Calculated properties

Q: What does HSE06 give for tetragonal Hf2WAu (P4/mmm)?
A: The bulk modulus B is 159 GPa.

Q: What does r²SCAN give for LaCuAl2Ga (I4mm) (+3% biaxial strain in the (001) plane)?
A: The cell volume per atom is 19.9 Å3/atom.

Q: What does r²SCAN give for Ru2CoAl4 (R-3m)?
A: The density of states N(E) averaged over approximately EF ± 0.2 eV is 0.491 states/eV per atom.

Q: What does SCAN+rVV10 give for tetragonal Y2MoO2 (I4/mmm) (remark: not the ground state)?
A: The density of states N(E) averaged over approximately EF ± 0.2 eV is 0.126 states/eV per atom and the maximum atom-resolved spin moment is 3.057 μB.